DFT results

| Compound | Symmetry | Method | Result |
|---|---|---|---|
| CaNiIr2Al4 | R-3m | r2SCAN meta-GGA | unscreened plasma energy of the conduction electrons 4.27 eV; lowest bare plasma energy over all polarisations 1.96 eV; lowest bulk plasmon energy 17.24 eV; −ε′/ε″ (633 nm) 0.32; solar absorptance αs (opaque) 42 %; fraction of daylight transmitted by a 10-nm-thick film 31 % |
| Mg₂PdPt | I4/mmm, no. 139 | r2SCAN meta-GGA | unscreened plasma energy of the conduction electrons 6.87 eV; lowest bare plasma energy over all polarisations 6.29 eV; lowest bulk plasmon energy 15.50 eV; −ε′/ε″ (633 nm) 0.88; solar absorptance αs (opaque) 28 %; fraction of daylight transmitted by a 10-nm-thick film 33 % |
| TiMoN | P4/nmm, no. 129 | r2SCAN meta-GGA | unscreened plasma energy of the conduction electrons 4.91 eV; lowest bare plasma energy over all polarisations 4.80 eV; lowest bulk plasmon energy 12.58 eV; solar absorptance αs (opaque) 41 %; fraction of daylight transmitted by a 10-nm-thick film 17 %; spectral width of the hyperbolic regime 0.00 eV |
| Sr2FeHfO6 | P4/mmm | r2SCAN+U | unscreened plasma energy of the conduction electrons 2.13 eV; lowest bare plasma energy over all polarisations 1.64 eV; lowest bulk plasmon energy 1.19 eV; width of the transparency window above the plasmon 0.67 eV; solar absorptance αs (opaque) 79 %; fraction of daylight transmitted by a 10-nm-thick film 82 % |
| Y2NbNi9 | P4/mmm | r2SCAN meta-GGA | unscreened plasma energy of the conduction electrons 3.15 eV; lowest bulk plasmon energy 14.59 eV; solar absorptance αs (opaque) 41 %; fraction of daylight transmitted by a 10-nm-thick film 12 %; spectral width of the hyperbolic regime 0.00 eV; mean imaginary part of the interband dielectric function from 800 to 2500 nm 23 |
| BaCuS₃ | P2₁, no. 4 | r2SCAN+rVV10 | unscreened plasma energy of the conduction electrons 1.56 eV; lowest bare plasma energy over all polarisations 1.07 eV; lowest bulk plasmon energy 13.31 eV; solar absorptance αs (opaque) 78 %; fraction of daylight transmitted by a 10-nm-thick film 76 %; spectral width of the hyperbolic regime 0.00 eV |
| Ce₂AgO₂S₂ | P-3m1, no. 164 | r2SCAN meta-GGA | unscreened plasma energy of the conduction electrons 0.31 eV; lowest bare plasma energy over all polarisations 0.06 eV; lowest bulk plasmon energy 12.64 eV; onset of interband transitions 2.12 eV; solar absorptance αs (opaque) 79 %; fraction of daylight transmitted by a 10-nm-thick film 65 % |
| Zr₆Pt₂P | P-62m, no. 189 | r2SCAN meta-GGA | unscreened plasma energy of the conduction electrons 2.25 eV; lowest bare plasma energy over all polarisations 1.79 eV; lowest bulk plasmon energy 7.26 eV; −ε′/ε″ (633 nm) 0.36; solar absorptance αs (opaque) 39 %; fraction of daylight transmitted by a 10-nm-thick film 27 % |
| Ag₅Al₃ | P-1, no. 2 | r2SCAN meta-GGA | unscreened plasma energy of the conduction electrons 6.93 eV; lowest bare plasma energy over all polarisations 6.31 eV; lowest bulk plasmon energy 9.81 eV; −ε′/ε″ (633 nm) 0.75; solar absorptance αs (opaque) 25 %; fraction of daylight transmitted by a 10-nm-thick film 19 % |
| HgBiSb | C2/m, no. 12 | r2SCAN+rVV10 | unscreened plasma energy of the conduction electrons 5.00 eV; lowest bare plasma energy over all polarisations 3.14 eV; lowest bulk plasmon energy 7.16 eV; −ε′/ε″ (633 nm) 3.2; solar absorptance αs (opaque) 13 %; fraction of daylight transmitted by a 10-nm-thick film 27 % |
| La2Ir3Ge5 | Ibam | r2SCAN meta-GGA | unscreened plasma energy of the conduction electrons 2.44 eV; lowest bare plasma energy over all polarisations 2.32 eV; lowest bulk plasmon energy 16.45 eV; solar absorptance αs (opaque) 50 %; fraction of daylight transmitted by a 10-nm-thick film 29 %; spectral width of the hyperbolic regime 0.00 eV |
| BaRuIrP₂ | I-4m2, no. 119 | r2SCAN meta-GGA | unscreened plasma energy of the conduction electrons 3.48 eV; lowest bare plasma energy over all polarisations 2.13 eV; lowest bulk plasmon energy 0.92 eV; width of the transparency window above the plasmon 0.00 eV; solar absorptance αs (opaque) 57 %; fraction of daylight transmitted by a 10-nm-thick film 34 % |
| Mo₂Ni₉Zn | P4/mmm, no. 123 | r2SCAN meta-GGA | unscreened plasma energy of the conduction electrons 2.61 eV; lowest bare plasma energy over all polarisations 2.12 eV; lowest bulk plasmon energy 13.48 eV; −ε′/ε″ (633 nm) 0.15; solar absorptance αs (opaque) 33 %; fraction of daylight transmitted by a 10-nm-thick film 11 % |
| Hf₂CuZn | Fm-3m, no. 225 | r2SCAN meta-GGA | unscreened plasma energy of the conduction electrons 3.42 eV; lowest bulk plasmon energy 14.48 eV; solar absorptance αs (opaque) 47 %; fraction of daylight transmitted by a 10-nm-thick film 25 %; mean imaginary part of the interband dielectric function from 800 to 2500 nm 27 |
| Nb₃Ga₂ | P4/mbm, no. 127 | r2SCAN meta-GGA | unscreened plasma energy of the conduction electrons 3.71 eV; lowest bare plasma energy over all polarisations 3.13 eV; lowest bulk plasmon energy 19.20 eV; solar absorptance αs (opaque) 45 %; fraction of daylight transmitted by a 10-nm-thick film 23 %; spectral width of the hyperbolic regime 0.00 eV |
| CrS2 | Fd-3m | r2SCAN meta-GGA | unscreened plasma energy of the conduction electrons 2.30 eV; lowest bulk plasmon energy 21.43 eV; solar absorptance αs (opaque) 61 %; fraction of daylight transmitted by a 10-nm-thick film 58 %; mean imaginary part of the interband dielectric function from 800 to 2500 nm 17 |